Calculated properties

Sc2AgGa3 (space group Pmm2); r2SCAN; min. optical phonon freq. at Γ (imag. as negative) 81.01 cm^-1